Calculated properties

## monoclinic HfO2 (space group #14), pair made of a vacant O site and Sc on the Hf site, ground-state configuration in each charge state
DFT-HSE06 results
remark: not checked against measurements
V_rel (q = +1, E_F = VBM): -0.9 Å^3
relaxation volume ΔV_rel of the +1 charge state, Fermi energy at the conduction band edge: -0.8 Å^3
∂E^f/∂ε_biax, (001) plane, tensile ε > 0, q = +1, E_F = VBM: 28 meV/%
slope of defect formation energy vs. tensile strain, uniaxial stress along [100], charge +1, Fermi level at the valence band edge: 19 meV/%

## wurtzite GaN (space group P63mc), Fe on Ga's site next to interstitial N, in its lowest form at each charge
DFT-r2SCAN results
remark: not checked against measurements
Ω_rel at q = 0: 10.4 Å^3
strain derivative of the formation energy in charge state 0 under tensile biaxial strain in the (001) plane: -92 meV/%
dE_f/dε for uniaxial stress ∥ [100] (ε > 0 in tension, q = 0, min. over orientations): -47 meV/%
strain derivative of the defect formation energy for uniaxial stress along [100] (tensile strain positive), charge state 0, maximum over defect orientations: 1 meV/%

## monoclinic ZrO2 (space group #14), pair made of Nb on the Zr site and F on the O site, ground-state configuration in each charge state
DD-r²SCAN results
remark: not checked against measurements
V_rel (q = +1, E_F = VBM): -2.3 Å^3
relaxation volume ΔV_rel of the +1 charge state, Fermi energy at the conduction band edge: -2.0 Å^3